Simulation summary

1. α-Al2O3 (space group R-3c), Ca on Al's site next to Si on Al's site, charge 0, atom: O with 1 Si at 1.83 Å, 2 Al at 1.84 to 1.90 Å and 1 Ca at 2.33 Å, 1.8 Å from the defect: PBEsol ΔSCF on r²SCAN geometries (remark: such values missed their lab check) core-level O 1s binding-energy shift (relative to the perfect crystal) -0.05 eV
2. indium gallium oxide (amorphous, 1 In per 5 Ga), O atom (neighbours Ga at 1.84 Å (which has 4 O), Ga at 1.86 Å (4 O), In at 2.15 Å (5 O)), quenched sample no. 6, free of defects: LAK ΔSCF on r²SCAN geometries (remark: not checked against measurements; a learned potential made the glass) core-level O 1s binding-energy shift (relative to its element's mean in the defect-free film) 0.26 eV
3. amorphous indium gallium zinc oxide with an atomic ratio of In:Ga:Zn = 2:1:2, O atom (neighbours Zn at 2.01 Å (which has 4 O), In at 2.07 Å (4 O), In at 2.23 Å (6 O), In at 2.30 Å (6 O); 3.77 Å from the defect) at an O vacancy holding one H (charge -1; as H on metal; the missing O was bonded to 2 In and 1 Ga; nearest metals Ga at 1.6 Å, In at 1.6 Å, In at 2.8 Å, Ga at 3.2 Å and Zn at 3.5 Å): HSE06 ΔSCF on r²SCAN geometries (remark: not checked against measurements; a learned potential made the glass; it may ionize in a larger cell; metals trap two of the electrons, and in HSE06 such forms are almost never as stable as charge +1; without the cell's charged background, about 0.2 eV higher per unit of positive charge) core-level O 1s binding-energy shift (relative to its element's mean in the defect-free film) 0.33 eV
4. SiO2/4H-SiC(11-20) stack, O atom (bonded to 3 Si at 1.73 to 1.96 Å; 0.4 Å from the defect's centre; 1.1 Å into the 4H-SiC from the interface) at a C vacancy (charge 0; 0.8 Å into the 4H-SiC from the interface) in a stack: HSE06 ΔSCF (remark: atoms' shifts narrowly missed their lab check; one small model of the interface; atoms move off their sites) core-level O 1s binding-energy shift (relative to the same atom without the defect) 1.04 eV
5. amorphous In-Zn oxide (In:Zn = 2:1), O atom (neighbours Zn at 2.02 Å (which has 4 O), In at 2.10 Å (5 O), In at 2.14 Å (4 O), In at 2.19 Å (6 O)), defect-free, quenched sample 6: r²SCAN ΔSCF (remark: not checked against measurements; a learned potential made the glass) core-level O 1s binding-energy shift (relative to its element's mean in the defect-free film) 0.47 eV
6. La2O3(0001) (hexagonal, hydroxylated, 10.0 OH/nm²), surface O atom (bonded to 2 La, and to Al of the adsorbate; accepting an H bond from O; 0.4 Å below the adsorbate-free surface's top heavy atom) beside the adsorbed product of the step O-H* + O-AlMe2* → (O)2AlMe* + CH4 (earlier: AlMe3 monomer binds at O-H and loses Me as CH4), coverage = 0.83/nm2: r²SCAN ΔSCF on r²SCAN+rVV10 geometries (remark: its lab check passed, but had no case like this; one of several forms of this termination; the surface is metastable, as it has a lower form; the substrate's O line converged slowly; the product may have lower forms; a little less sure, as it converged slowly) core-level O 1s binding-energy shift (relative to the substrate's own line) 0.51 eV, final-state (screening) part of the O 1s shift (relative to the substrate's own line) 0.58 eV
7. rhombohedral AlLaO3, defect pair of a missing lanthanum atom and silicon substituting for aluminum, charge -2, atom: O with 1 Si at 1.79 Å, 1 Al at 1.96 Å and 3 La at 2.52 to 2.75 Å, 1.8 Å from the defect: r²SCAN ΔSCF (remark: such values missed their lab check) core-level O 1s binding-energy shift (relative to the perfect crystal) 0.07 eV, initial-state part of the O 1s shift (relative to the perfect crystal) -0.02 eV, final-state (screening) part of the O 1s shift (relative to the perfect crystal) 0.09 eV
8. indium zinc oxide (amorphous, 1 In per 3 Zn), O atom (of a hydroxyl; neighbours Zn at 1.99 Å (which has 4 O), Zn at 1.99 Å (4 O), Zn at 1.99 Å (4 O); H at 1.033 Å; 1.03 Å from the defect) at interstitial H (charge +1; as a hydroxyl; nearest metals Zn at 2.4 Å, Zn at 2.4 Å, Zn at 2.5 Å, Zn at 2.5 Å and In at 3.0 Å): r²SCAN ΔSCF (remark: a learned potential made the glass; includes a lasting rearrangement of the glass; without the cell's charged background, about 0.2 eV higher per unit of positive charge) core-level O 1s binding-energy shift (relative to its element's mean in the defect-free film) 0.96 eV